Calculated properties

[DFT (r2SCAN)] C1 N1 Nb1 V1 in No. 160: electronic density of states near the Fermi level (within about 0.2 eV) = 0.424 states/eV per atom, average electron speed at the Fermi level = 4.511 10⁵ m/s
[DFT-LDA] TaNbCr4 in F-43m: electronic density of states near the Fermi level (within about 0.2 eV) = 1.054 states/eV per atom
[DFT (PBE)] N2 Ta1 Zr1 in No. 156, in the unit cell of TaNbN₂: electronic density of states near the Fermi level (within about 0.2 eV) = 0.710 states/eV per atom, average electron speed at the Fermi level = 2.946 10⁵ m/s
[DFT (r2SCAN)] MoCSi in I4mm: electronic density of states near the Fermi level (within about 0.2 eV) = 0.603 states/eV per atom, average electron speed at the Fermi level = 4.664 10⁵ m/s
[DFT (PBE)] Fe3NiB2 in Fmm2, +2.4% shear strain between [100] and [010]: electronic density of states near the Fermi level (within about 0.2 eV) = 0.587 states/eV per atom, spin polarisation near the Fermi level = -13.46 %, maximum local spin moment = 2.163 Bohr magnetons
[DFT (PBE)] HfZrC2 in R-3m, -2.4% biaxial strain in the (0001) plane: electronic density of states near the Fermi level (within about 0.2 eV) = 0.141 states/eV per atom
[DFT (r2SCAN)] WMoCu5Ir in Amm2: electronic density of states near the Fermi level (within about 0.2 eV) = 0.586 states/eV per atom
[DFT (PBE)] Ni2 Pt1 in No. 139, uniaxial strain ε = +0.8% along [110]: electronic density of states near the Fermi level (within about 0.2 eV) = 1.566 states/eV per atom, average electron speed at the Fermi level = 2.839 10⁵ m/s, spin polarisation near the Fermi level = -69.88 %, maximum local spin moment = 0.708 Bohr magnetons, E(ε) − E(0) = 0.375 meV/atom, σ (uniaxial, tension positive) = 1.387 GPa
[DFT (PBEsol)] AlB2-type YSi₂, +3% biaxial strain in (0001), no Poisson relaxation: electronic density of states near the Fermi level (within about 0.2 eV) = 0.595 states/eV per atom, E(ε) − E(0) = 22.54 meV/atom, avg. in-plane stress (+ = tension) = 6.217 GPa
[DFT (PBEsol)] L12 Ni₃Ge (remark: doubtful): electronic density of states near the Fermi level (within about 0.2 eV) = 0.500 states/eV per atom
[DFT (PBE)] C1 N2 Nb2 W1 in No. 5: electronic density of states near the Fermi level (within about 0.2 eV) = 0.119 states/eV per atom
[DFT (r2SCAN)] Bi1 Mn1 Sn1 in No. 69, under biaxial strain of -1.5% in the (010) plane: electronic density of states near the Fermi level (within about 0.2 eV) = 0.558 states/eV per atom, spin polarisation near the Fermi level = -31.23 %, maximum local spin moment = 3.622 Bohr magnetons